Relaxed structures from a DFT study of Sb on Si's site near the interface of SiO2 on Si0.75Ge0.25(001) strained to Si

They can include metastable forms and reference structures, such as a clean host or a free molecule. Learned potentials proposed many of the starting structures, and made any amorphous part.

A periodic cell (Ge20H6O69SbSi112, net moment 1 μB), relaxed in r2SCAN:
208
Lattice="10.8886 0 0 0 10.8886 0 0.5327 0.1803 30.2467" pbc="T T T"
O 2.836 8.216 0.124
O 8.346 2.716 0.219
Si 4.459 4.094 0.608
Si 1.685 7.108 0.556
Si 3.97 9.331 0.587
Si 1.303 1.321 0.709
Si 7.286 1.553 0.731
Si 7.466 7.394 0.738
Si 9.167 9.108 0.733
Si 9.451 3.799 0.804
Si 2.849 5.422 1.798
Si 2.856 0.062 1.931
Si 8.329 5.54 1.943
Si 0.121 8.207 1.94
Si 5.597 8.224 1.922
Si 5.716 2.759 2.037
Si 8.322 10.86 2.082
Si 0.06 2.651 2.161
Si 4.212 6.798 3.23
Si 4.223 1.424 3.305
Si 1.514 4.113 3.292
Si 1.484 9.582 3.307
Si 7.007 4.172 3.376
Si 9.705 6.829 3.351
Si 6.859 9.58 3.386
Si 9.625 1.315 3.5
Si 2.874 8.201 4.625
Si 2.877 2.792 4.681
Ge 0.144 5.445 4.739
Ge 5.535 5.472 4.72
Si 8.3 8.216 4.686
Ge 5.51 0.048 4.769
Si 8.316 2.789 4.766
Ge 0.135 10.853 4.813
Ge 1.512 1.441 6.13
Si 4.177 4.116 6.132
Ge 1.526 6.881 6.106
Ge 6.937 6.878 6.123
Si 4.146 9.536 6.12
Ge 6.917 1.451 6.153
Si 9.656 4.106 6.165
Si 9.604 9.522 6.162
Si 5.525 2.794 7.528
Si 11.003 2.774 7.543
Si 2.852 5.491 7.515
Si 8.289 5.478 7.511
Si 5.533 8.234 7.509
Si 10.99 8.201 7.508
Si 2.831 10.916 7.51
Si 8.277 10.93 7.519
Si 4.156 1.427 8.86
Si 9.607 1.424 8.892
Si 1.489 4.135 8.883
Si 6.914 4.129 8.874
Si 4.181 6.876 8.885
Si 9.629 6.858 8.87
Si 1.454 9.566 8.866
Si 6.895 9.589 8.876
Si 8.272 8.233 10.216
Ge 5.495 0.067 10.259
Si 2.847 2.795 10.256
Si 8.257 2.796 10.269
Ge 5.534 5.482 10.27
Ge 10.976 5.479 10.265
Si 2.827 8.252 10.25
Ge 10.958 10.912 10.266
Ge 1.467 1.439 11.649
Ge 6.842 1.477 11.694
Si 4.17 4.128 11.689
Si 9.593 4.142 11.668
Ge 1.479 6.885 11.675
Ge 6.937 6.883 11.661
Si 4.133 9.608 11.673
Si 9.556 9.564 11.653
Si 10.944 2.785 13.002
Si 10.914 8.217 13.018
Si 5.526 8.26 12.986
Si 8.175 10.914 13.009
Si 2.802 0.083 13.081
Si 2.853 5.499 13.063
Si 8.285 5.508 13.08
Si 5.495 2.849 13.159
Si 9.509 1.441 14.286
Si 1.363 9.583 14.345
Si 1.427 4.122 14.357
Si 4.238 6.915 14.378
Si 6.855 9.546 14.414
Si 4.103 1.468 14.505
Si 6.931 4.219 14.508
Si 9.611 6.876 14.475
Si 2.757 8.225 15.631
Si 10.806 10.931 15.601
Si 8.298 2.811 15.81
Si 2.894 3.038 15.829
Ge 11.004 5.467 15.81
Si 8.286 8.278 15.83
Ge 5.484 10.926 15.799
Ge 5.732 5.766 15.906
O 0.807 1.169 16.387
Si 4.066 4.611 17.021
Si 7.102 1.206 17.074
Si 1.754 6.671 17.069
Si 3.968 9.587 17.063
Si 9.361 9.913 17.1
O 2.22 2.83 17.37
Ge 7.043 7.138 17.525
O 8.217 0.111 17.571
Si 0.751 2.201 17.633
O 2.951 5.683 17.56
Si 9.666 3.548 17.66
H 3.066 10.495 17.831
O 4.57 3.797 18.333
O 6.377 1.833 18.399
O 1.214 7.442 18.378
O 9.446 4.991 18.53
O 10.064 9.397 18.475
H 9.018 2.595 18.613
Si 5.401 8.557 18.571
O 0.624 1.294 18.975
O 7.021 4.3 18.985
Si 5.86 3.207 19.067
Si 8.022 5.536 19.16
O 5.906 9.877 19.428
Sb 10.535 7.77 19.456
O 4.79 7.526 19.692
Si 11.011 1.459 20.499
O 5.507 2.984 20.607
O 9.41 1.243 20.697
O 8.087 5.882 20.784
O 0.774 8.639 20.781
O 0.517 2.953 20.947
Si 5.752 10.346 20.976
O 4.641 0.607 21.241
Si 4.806 7.574 21.311
O 0.859 0.342 21.424
O 7.179 10.894 21.459
Si 4.575 2.18 21.638
O 3.065 2.72 21.575
O 1.795 5.114 21.567
Si 8.709 0.286 21.806
O 3.303 7.328 21.815
O 5.32 9.026 21.814
Si 11.219 9.758 21.848
Si 1.687 3.514 21.902
O 5.78 6.429 21.891
O 9.576 9.798 21.867
Si 7.253 5.852 22.209
Si 2.501 6.165 22.573
O 7.12 4.339 22.786
O 5.228 2.45 23.096
O 8.78 0.998 23.247
O 0.897 9.391 23.313
O 1.187 3.251 23.413
O 3.571 5.259 23.379
O 7.897 6.778 23.385
O 1.474 6.818 23.621
Si 6.283 3.429 23.844
H 1.782 3.439 24.147
Si 0.73 8.096 24.268
O 10.076 7.705 24.397
Si 8.169 1.175 24.722
O 7.258 2.51 24.744
Si 8.642 7.126 24.791
O 5.477 4.397 24.867
Si 4.029 5.105 24.908
O 7.28 10.748 25.106
O 2.868 4.175 25.566
O 4.111 6.556 25.596
O 9.422 1.385 25.722
O 8.776 5.753 25.657
O 7.938 8.265 25.724
O 1.309 8.449 25.72
O 5.467 8.829 25.948
H 2.807 10.484 26.013
Si 6.944 9.501 26.091
O 0.846 2.674 26.378
Si 4.608 7.652 26.679
Si 2.175 9.371 26.73
Si 10.236 2.215 26.839
Si 2.124 3.539 26.856
Si 9.037 5.163 27.145
O 9.419 3.583 27.157
O 3.326 8.383 27.344
O 3.199 2.573 27.571
O 5.361 4.136 27.63
O 7.018 10.131 27.601
O 1.713 4.747 27.839
O 10.267 6.01 27.811
O 5.492 6.828 27.768
O 5.472 1.426 27.927
O 1.199 9.977 27.869
O 7.685 5.349 28.009
O 10.414 1.191 28.087
Si 4.657 2.79 28.229
Si 6.106 5.425 28.309
Si 6.241 0.195 28.67
Si 0.626 5.535 28.74
Si 11.065 10.785 28.825
O 9.942 9.76 29.4
O 1.406 6.756 29.463
H 7.716 7.345 29.547
O 5.167 10.176 29.484
O 7.292 0.901 29.67
O 4.495 3.087 29.815
O 10.908 4.499 29.812
H 2.352 2.431 29.944
O 5.851 5.331 29.914
O 0.939 0.384 30.157

A periodic cell (Ge20H6O69SbSi112, net moment 1 μB), relaxed in r2SCAN:
208
Lattice="10.8886 0 0 0 10.8886 0 0.5327 0.1803 30.2467" pbc="T T T"
O 2.837 8.193 0.142
O 8.348 2.699 0.24
Si 4.439 4.101 0.616
Si 1.684 7.092 0.582
Si 3.96 9.316 0.611
Si 1.289 1.293 0.711
Si 7.274 1.55 0.748
Si 7.466 7.368 0.747
Si 9.157 9.091 0.737
Si 9.456 3.775 0.833
Si 2.845 5.408 1.826
Si 2.841 0.037 1.947
Si 0.114 8.19 1.949
Si 5.598 8.201 1.931
Si 5.702 2.752 2.039
Si 8.331 5.517 1.959
Si 8.313 10.84 2.086
Si 0.065 2.619 2.181
Si 4.222 6.772 3.246
Si 4.225 1.398 3.309
Si 1.523 4.08 3.309
Si 1.486 9.549 3.322
Si 7.011 4.141 3.385
Si 9.713 6.801 3.363
Si 6.867 9.548 3.397
Si 9.63 1.274 3.51
Si 2.883 8.169 4.636
Si 2.888 2.757 4.696
Ge 0.153 5.412 4.75
Ge 5.545 5.439 4.73
Si 8.309 8.183 4.699
Si 8.322 2.751 4.769
Ge 0.142 10.815 4.826
Ge 5.517 10.906 4.774
Ge 1.529 1.396 6.138
Si 4.197 4.076 6.143
Ge 1.545 6.838 6.116
Ge 6.953 6.835 6.131
Si 4.162 9.497 6.126
Ge 6.935 1.406 6.162
Si 9.671 4.059 6.167
Si 9.624 9.475 6.175
Si 0.133 2.727 7.546
Si 5.549 2.752 7.537
Si 2.874 5.447 7.524
Si 8.308 5.427 7.512
Si 11.011 8.149 7.522
Si 5.551 8.19 7.513
Si 2.85 10.87 7.518
Si 8.305 10.885 7.526
Si 4.186 1.376 8.862
Si 9.637 1.375 8.904
Si 1.515 4.078 8.882
Si 6.946 4.079 8.886
Si 4.206 6.828 8.895
Si 9.655 6.788 8.874
Si 1.48 9.515 8.875
Si 6.934 9.529 8.871
Si 8.3 8.16 10.216
Ge 5.549 10.905 10.24
Si 2.875 2.741 10.255
Si 8.293 2.746 10.284
Ge 5.568 5.432 10.277
Ge 10.998 5.401 10.271
Si 2.85 8.198 10.26
Ge 10.989 10.86 10.279
Si 9.589 9.487 11.643
Si 4.198 9.558 11.641
Ge 1.511 1.385 11.66
Ge 6.889 1.41 11.699
Si 4.209 4.064 11.682
Si 9.639 4.062 11.705
Ge 1.497 6.807 11.667
Ge 6.98 6.815 11.682
Si 2.881 5.422 13.043
Si 10.936 8.14 13.013
Si 5.559 8.209 12.98
Si 8.211 10.822 13.002
Si 2.906 10.931 13.048
Si 10.987 2.693 13.055
Si 8.329 5.436 13.113
Si 5.534 2.782 13.153
Si 1.502 9.484 14.231
Si 9.558 1.278 14.32
Si 4.26 6.851 14.337
Si 1.5 4.058 14.375
Si 6.865 9.503 14.424
Si 4.165 1.427 14.539
Si 6.972 4.11 14.518
Si 9.631 6.836 14.506
Si 11.064 10.84 15.528
Si 2.811 8.159 15.623
Si 8.326 2.636 15.805
Ge 11.061 5.426 15.796
Ge 5.709 5.675 15.835
Si 8.227 8.207 15.843
Si 2.953 2.974 15.895
Ge 5.534 10.882 15.861
O 1.064 1.138 16.199
O 10.617 10.013 16.859
Si 10.026 3.69 17.04
Si 4.091 4.593 17.05
Si 1.77 6.647 17.059
Si 3.933 9.573 17.067
Si 7.181 1.098 17.192
Si 0.798 2.104 17.489
O 2.298 2.733 17.455
Ge 6.875 7.101 17.453
Si 9.185 9.557 17.455
O 2.965 5.659 17.603
O 8.251 10.875 17.746
H 2.991 10.505 17.75
O 1.1 7.432 18.307
O 4.76 3.883 18.352
H 9.594 4.243 18.36
O 6.506 1.86 18.471
Si 5.324 8.55 18.605
O 0.425 1.274 18.833
O 9.437 8.769 18.849
Si 6.033 3.268 19.105
O 7.27 4.298 19.069
Si 7.934 5.761 19.297
O 5.865 9.885 19.416
Sb 10.611 7.408 19.679
O 4.798 7.531 19.785
Si 10.959 1.519 20.394
O 5.62 3.073 20.637
O 9.363 1.368 20.691
O 0.732 8.726 20.716
O 0.568 3.008 20.754
O 7.815 6.11 20.914
Si 5.71 10.422 20.943
O 4.621 0.715 21.146
O 0.829 0.415 21.316
O 3.105 2.871 21.443
Si 4.711 7.678 21.399
O 7.143 10.961 21.413
O 1.735 5.198 21.501
Si 4.59 2.278 21.581
Si 8.662 0.386 21.789
Si 1.684 3.578 21.771
O 3.182 7.44 21.835
O 5.217 9.154 21.83
Si 11.181 9.84 21.78
O 9.548 9.917 21.861
O 5.601 6.566 22.15
Si 7.087 5.983 22.374
Si 2.392 6.242 22.555
O 7.024 4.441 22.878
O 5.163 2.498 23.082
O 8.674 1.09 23.238
O 1.159 3.239 23.258
O 0.864 9.478 23.251
O 3.433 5.327 23.384
O 7.799 6.878 23.522
O 1.31 6.872 23.56
Si 6.185 3.472 23.88
H 1.709 3.44 24.023
Si 0.669 8.201 24.224
O 10.005 7.873 24.422
Si 8.08 1.217 24.727
O 7.149 2.542 24.782
O 5.341 4.422 24.885
Si 3.906 5.148 24.906
Si 8.622 7.216 24.878
O 7.222 10.766 25.104
O 2.75 4.198 25.537
O 4.009 6.59 25.612
O 1.329 8.528 25.647
O 9.334 1.428 25.728
O 8.834 5.826 25.699
O 7.918 8.312 25.852
O 5.428 8.838 25.948
H 2.8 10.562 26.043
Si 6.89 9.538 26.12
O 0.781 2.661 26.375
Si 4.548 7.679 26.685
Si 2.148 9.43 26.711
Si 2.051 3.545 26.84
Si 10.168 2.23 26.851
O 9.386 3.617 27.182
Si 9.013 5.2 27.183
O 3.28 8.436 27.349
O 3.147 2.602 27.555
O 5.309 4.155 27.634
O 6.955 10.179 27.617
O 1.643 4.755 27.819
O 5.421 6.844 27.774
O 1.132 10.004 27.831
O 10.211 6.032 27.917
O 5.407 1.447 27.954
O 7.626 5.38 27.985
O 10.34 1.197 28.094
Si 4.597 2.817 28.233
Si 6.052 5.446 28.308
Si 6.188 0.227 28.697
Si 0.603 5.528 28.781
Si 11.014 10.792 28.818
O 9.913 9.75 29.403
O 1.414 6.734 29.49
O 5.136 10.19 29.514
H 7.72 7.315 29.558
O 7.257 0.926 29.681
O 4.438 3.117 29.819
O 10.931 4.466 29.851
O 5.821 5.343 29.917
H 2.347 2.4 29.951
O 0.909 0.38 30.144

A periodic cell (Ge20H6O69SbSi112, charge +1), relaxed in r2SCAN:
208
Lattice="10.8886 0 0 0 10.8886 0 0.5327 0.1803 30.2467" pbc="T T T"
O 2.835 8.211 0.129
O 8.347 2.71 0.224
Si 1.684 7.102 0.546
Si 4.461 4.09 0.593
Si 3.969 9.329 0.576
Si 1.298 1.315 0.697
Si 7.285 1.547 0.722
Si 7.464 7.384 0.727
Si 9.162 9.104 0.719
Si 9.454 3.794 0.797
Si 2.851 5.416 1.797
Si 2.853 0.057 1.926
Si 8.327 5.534 1.94
Si 0.116 8.203 1.935
Si 5.596 8.217 1.916
Si 5.713 2.754 2.033
Si 8.321 10.852 2.08
Si 0.064 2.646 2.16
Si 4.211 6.791 3.222
Si 4.222 1.416 3.296
Si 1.517 4.106 3.286
Si 9.705 6.822 3.344
Si 1.484 9.576 3.295
Si 7.005 4.164 3.366
Si 6.859 9.57 3.379
Si 9.624 1.31 3.491
Si 2.871 8.193 4.627
Si 2.877 2.781 4.684
Ge 0.144 5.436 4.739
Ge 5.535 5.466 4.718
Si 8.299 8.206 4.688
Ge 5.509 0.039 4.767
Si 8.312 2.78 4.767
Ge 0.135 10.843 4.811
Ge 1.509 1.43 6.125
Ge 6.913 1.441 6.149
Si 4.179 4.108 6.126
Ge 1.523 6.87 6.103
Ge 6.935 6.867 6.119
Si 4.147 9.527 6.114
Si 9.657 4.095 6.16
Si 9.604 9.512 6.157
Si 5.523 2.784 7.533
Si 2.852 5.48 7.517
Si 8.288 5.465 7.513
Si 5.531 8.222 7.513
Si 10.988 8.19 7.515
Si 2.83 10.902 7.514
Si 8.277 10.919 7.523
Si 11.002 2.76 7.55
Si 4.151 1.417 8.858
Si 9.607 1.409 8.894
Si 1.489 4.123 8.88
Si 6.915 4.118 8.875
Si 9.625 6.845 8.868
Si 4.179 6.864 8.885
Si 1.453 9.554 8.869
Si 6.894 9.578 8.872
Si 8.268 8.22 10.225
Si 2.843 2.782 10.265
Si 8.258 2.783 10.277
Ge 5.534 5.471 10.275
Ge 10.976 5.467 10.271
Si 2.825 8.235 10.261
Ge 5.494 10.942 10.262
Ge 10.956 10.893 10.284
Ge 1.464 1.427 11.656
Ge 6.842 1.461 11.69
Si 4.167 4.118 11.69
Si 9.595 4.131 11.669
Ge 1.473 6.87 11.682
Ge 6.933 6.873 11.664
Si 9.554 9.541 11.664
Si 4.131 9.595 11.671
Si 10.95 2.781 13.022
Si 10.903 8.18 13.047
Si 5.525 8.253 12.999
Si 8.174 10.902 13.016
Si 2.857 5.488 13.07
Si 8.281 5.492 13.087
Si 2.798 10.95 13.09
Si 5.491 2.831 13.154
Si 9.507 1.433 14.284
Si 1.434 4.125 14.377
Si 4.233 6.909 14.385
Si 6.862 9.534 14.423
Si 1.357 9.564 14.351
Si 4.114 1.444 14.498
Si 6.925 4.197 14.501
Si 9.6 6.837 14.504
Si 2.746 8.207 15.648
Si 10.802 10.925 15.602
Si 8.299 2.805 15.817
Si 2.923 3.021 15.829
Si 8.287 8.262 15.849
Ge 5.492 10.915 15.814
Ge 10.971 5.395 15.874
Ge 5.74 5.764 15.902
O 0.799 1.179 16.363
Si 4.086 4.601 17.024
Si 7.116 1.2 17.094
Si 1.744 6.636 17.089
Si 3.956 9.582 17.068
Si 9.373 9.902 17.11
O 2.275 2.773 17.369
Si 9.769 3.715 17.543
Ge 7.03 7.135 17.538
O 8.232 0.104 17.578
Si 0.775 2.208 17.614
O 2.958 5.659 17.559
H 3.048 10.5 17.816
O 4.608 3.794 18.328
O 6.397 1.82 18.42
O 1.206 7.396 18.401
H 9.145 2.693 18.471
O 9.467 5.065 18.545
O 10.089 9.38 18.468
Si 5.388 8.561 18.583
O 0.589 1.315 18.951
O 7.069 4.277 18.968
Si 5.892 3.204 19.077
Si 8.027 5.542 19.175
O 5.898 9.89 19.416
Sb 10.556 7.783 19.506
O 4.792 7.532 19.709
Si 11.008 1.509 20.486
O 5.533 3.005 20.616
O 9.408 1.305 20.695
O 8.072 5.895 20.789
O 0.823 8.704 20.766
O 0.54 3.005 20.896
Si 5.757 10.373 20.964
O 4.644 0.631 21.225
Si 4.814 7.6 21.33
O 0.864 0.402 21.416
O 7.188 10.928 21.424
O 1.809 5.158 21.546
Si 4.58 2.203 21.633
O 3.078 2.76 21.553
Si 8.713 0.322 21.788
O 3.311 7.372 21.838
O 5.341 9.054 21.812
O 9.593 9.839 21.822
Si 11.237 9.811 21.835
Si 1.699 3.556 21.873
O 5.779 6.451 21.915
Si 7.25 5.866 22.223
Si 2.5 6.201 22.573
O 7.119 4.353 22.796
O 5.223 2.462 23.097
O 8.772 1.002 23.244
O 0.889 9.435 23.306
O 1.181 3.285 23.376
O 3.557 5.283 23.382
O 7.912 6.792 23.386
O 1.457 6.853 23.604
Si 6.278 3.439 23.848
H 1.773 3.448 24.116
Si 0.729 8.136 24.258
O 10.075 7.748 24.41
Si 8.159 1.178 24.718
O 7.251 2.516 24.747
Si 8.65 7.142 24.794
O 5.469 4.409 24.868
Si 4.02 5.113 24.906
O 7.27 10.752 25.102
O 2.863 4.171 25.557
O 4.096 6.557 25.609
O 9.41 1.382 25.723
O 8.792 5.765 25.654
O 7.93 8.266 25.731
O 1.329 8.484 25.703
O 5.459 8.831 25.948
H 2.827 10.514 26.042
Si 6.936 9.503 26.085
O 0.841 2.666 26.366
Si 4.601 7.657 26.682
Si 2.185 9.39 26.732
Si 10.231 2.216 26.831
Si 2.119 3.533 26.842
Si 9.037 5.167 27.138
O 9.422 3.588 27.156
O 3.324 8.393 27.355
O 3.192 2.571 27.568
O 5.354 4.138 27.629
O 7.014 10.131 27.599
O 1.704 4.739 27.829
O 10.258 6.014 27.824
O 5.486 6.833 27.774
O 5.47 1.428 27.926
O 1.199 9.981 27.874
O 7.681 5.35 27.999
O 10.41 1.198 28.089
Si 4.65 2.791 28.219
Si 6.103 5.428 28.298
Si 6.237 0.195 28.66
Si 0.625 5.53 28.732
Si 11.059 10.788 28.817
O 9.934 9.76 29.393
O 1.411 6.747 29.46
H 7.714 7.331 29.539
O 5.164 10.179 29.483
O 7.289 0.895 29.67
O 4.488 3.084 29.811
O 10.916 4.496 29.817
H 2.347 2.423 29.932
O 5.854 5.329 29.91
O 0.922 0.379 30.164

A periodic cell (Ge20H6O69SbSi112, charge +1), relaxed in r2SCAN:
208
Lattice="10.8886 0 0 0 10.8886 0 0.5327 0.1803 30.2467" pbc="T T T"
O 2.842 8.208 0.143
O 8.356 2.713 0.238
Si 4.436 4.113 0.617
Si 1.687 7.109 0.582
Si 3.966 9.328 0.613
Si 1.297 1.305 0.71
Si 7.282 1.564 0.746
Si 7.47 7.382 0.747
Si 9.163 9.1 0.739
Si 9.463 3.788 0.832
Si 2.845 5.423 1.826
Si 2.851 0.054 1.946
Si 5.604 8.214 1.931
Si 5.71 2.77 2.034
Si 8.339 5.533 1.956
Si 0.121 8.207 1.952
Si 8.321 10.854 2.083
Si 0.074 2.634 2.179
Si 4.227 6.786 3.242
Si 4.234 1.415 3.305
Si 1.527 4.095 3.308
Si 1.495 9.568 3.319
Si 7.019 4.158 3.38
Si 9.72 6.817 3.36
Si 6.874 9.564 3.394
Si 9.638 1.29 3.505
Si 2.892 8.187 4.631
Si 2.898 2.776 4.691
Ge 0.16 5.43 4.747
Ge 5.555 5.457 4.725
Si 8.318 8.201 4.693
Ge 5.526 0.036 4.769
Si 8.332 2.769 4.763
Ge 0.152 10.833 4.821
Ge 1.538 1.415 6.132
Si 4.207 4.094 6.136
Ge 1.554 6.858 6.108
Ge 6.963 6.853 6.125
Si 4.172 9.516 6.12
Ge 6.945 1.426 6.154
Si 9.679 4.078 6.162
Si 9.634 9.494 6.167
Si 0.143 2.748 7.538
Si 5.56 2.771 7.528
Si 8.318 5.447 7.506
Si 2.885 5.469 7.514
Si 0.133 8.171 7.513
Si 5.562 8.209 7.504
Si 2.86 10.89 7.51
Si 8.317 10.907 7.515
Si 4.196 1.397 8.852
Si 9.647 1.397 8.893
Si 1.527 4.1 8.87
Si 6.954 4.099 8.879
Si 4.217 6.849 8.885
Si 9.669 6.811 8.864
Si 1.489 9.537 8.868
Si 6.948 9.55 8.857
Si 2.887 2.766 10.242
Si 2.864 8.22 10.249
Si 8.316 8.185 10.202
Ge 5.562 10.924 10.223
Si 8.303 2.768 10.274
Ge 11.015 5.425 10.26
Ge 5.576 5.453 10.269
Ge 11.001 10.887 10.269
Ge 1.522 1.414 11.647
Si 9.603 9.512 11.631
Si 4.213 9.582 11.627
Ge 6.894 1.431 11.683
Si 4.217 4.088 11.676
Si 9.654 4.087 11.686
Ge 1.517 6.831 11.659
Ge 6.994 6.839 11.663
Si 10.999 2.726 13.04
Si 2.891 5.441 13.047
Si 5.574 8.228 12.965
Si 10.962 8.174 12.997
Si 8.223 10.849 12.985
Si 2.925 10.962 13.028
Si 5.538 2.798 13.14
Si 8.345 5.464 13.088
Si 1.526 9.523 14.215
Si 9.571 1.308 14.294
Si 4.278 6.88 14.334
Si 1.5 4.087 14.38
Si 6.859 9.541 14.405
Si 4.163 1.454 14.534
Si 6.996 4.124 14.482
Si 9.659 6.857 14.475
Si 11.085 10.888 15.494
Si 2.83 8.196 15.612
Si 8.342 2.668 15.778
Ge 11.069 5.468 15.808
Ge 5.714 5.644 15.822
Si 8.276 8.257 15.791
Si 2.932 2.986 15.9
Ge 5.54 10.916 15.858
O 1.052 1.204 16.179
O 10.637 10.047 16.82
Si 10.009 3.738 17.043
Si 1.798 6.691 17.05
Si 4.077 4.597 17.055
Si 3.958 9.59 17.07
Si 7.192 1.144 17.161
Ge 6.863 7.178 17.36
Si 9.201 9.618 17.413
Si 0.777 2.14 17.491
O 2.28 2.765 17.471
O 2.984 5.698 17.602
O 8.258 10.916 17.717
H 3.033 10.499 17.806
O 1.165 7.5 18.32
O 4.726 3.885 18.369
H 9.53 4.258 18.358
O 6.537 1.902 18.456
Si 5.332 8.56 18.634
O 0.368 1.266 18.79
O 9.459 8.845 18.819
Si 5.985 3.254 19.12
O 7.186 4.364 19.121
Si 7.598 5.879 19.361
Sb 10.512 7.327 19.479
O 5.846 9.88 19.464
O 4.897 7.464 19.787
Si 10.915 1.357 20.37
O 5.593 3.034 20.646
O 9.319 1.227 20.677
O 0.546 2.802 20.854
O 7.766 6.176 20.941
O 0.472 8.326 20.885
Si 5.649 10.39 21.002
O 0.759 11.005 21.125
O 4.574 0.692 21.178
Si 4.661 7.618 21.398
O 3.09 2.845 21.477
O 7.074 10.906 21.511
Si 4.569 2.253 21.617
O 1.607 5.079 21.577
O 3.122 7.297 21.713
Si 8.612 0.315 21.83
Si 1.635 3.456 21.848
O 5.09 9.114 21.835
Si 11.055 9.639 21.779
O 9.441 9.812 21.921
O 5.571 6.553 22.192
Si 7.055 5.992 22.445
Si 2.348 6.152 22.548
O 7.024 4.435 22.872
O 5.178 2.478 23.097
O 8.687 1.079 23.242
O 0.835 9.4 23.228
O 1.166 3.081 23.341
O 3.436 5.273 23.355
O 1.359 6.831 23.609
O 7.778 6.888 23.562
Si 6.194 3.459 23.895
H 1.692 3.355 24.101
Si 0.68 8.151 24.249
O 10.022 7.794 24.436
Si 8.103 1.213 24.739
O 7.173 2.543 24.784
O 5.348 4.421 24.878
Si 3.906 5.143 24.89
Si 8.624 7.201 24.922
O 7.243 10.766 25.11
O 2.753 4.207 25.542
O 4.024 6.6 25.561
O 9.36 1.429 25.728
O 8.795 5.8 25.721
O 1.324 8.536 25.657
O 7.952 8.324 25.878
O 5.453 8.833 25.927
H 2.808 10.56 26.038
Si 6.906 9.541 26.132
O 0.79 2.681 26.388
Si 4.564 7.674 26.655
Si 2.164 9.431 26.717
Si 10.183 2.229 26.864
Si 2.063 3.558 26.855
O 9.383 3.603 27.202
Si 9.012 5.184 27.209
O 3.3 8.427 27.328
O 3.159 2.608 27.555
O 5.325 4.152 27.633
O 6.961 10.182 27.624
O 5.439 6.833 27.736
O 1.667 4.772 27.832
O 1.162 10.001 27.848
O 10.224 6.029 27.903
O 5.415 1.45 27.953
O 7.638 5.371 28.029
O 10.36 1.19 28.097
Si 4.607 2.82 28.237
Si 6.057 5.446 28.311
Si 6.195 0.234 28.702
Si 0.613 5.543 28.782
Si 11.034 10.789 28.827
O 9.927 9.748 29.404
O 1.411 6.756 29.49
O 5.143 10.199 29.517
H 7.721 7.331 29.557
O 7.265 0.937 29.682
O 4.445 3.122 29.822
H 2.347 2.407 29.941
O 10.938 4.481 29.851
O 5.799 5.367 29.915
O 0.916 0.382 30.157
